DFT results

rubidium ytterbium sulfide (RbYbS2) [#166] was studied in r²SCAN+rVV10, where its electrons per atom (filled shells, Rb 4p) equals 6.0, its band centre from the Fermi level (filled shells, Rb 4p) equals -10.45 eV, its electrons per atom (filled shells, Yb 5d) equals 2.0, its electrons per atom (filled shells, Yb 4f) equals 13.2, its band centre from the Fermi level (filled shells, Yb 4f) equals -1.76 eV and its electrons per atom (filled shells, S 3p) equals 4.8.
zirconium titanium nitride (ZrTi7N8) [#225] was studied in r2SCAN meta-GGA, where its electrons per atom (filled shells, Zr 4d) equals 2.4, its band centre from the Fermi level (filled shells, Zr 4d) equals -4.91 eV, its electrons per atom (filled shells, Ti 3d) equals 2.5, its band centre from the Fermi level (filled shells, Ti 3d) equals -3.96 eV, its electrons per atom (filled shells, N 2p) equals 4.2 and its band centre from the Fermi level (filled shells, N 2p) equals -5.48 eV.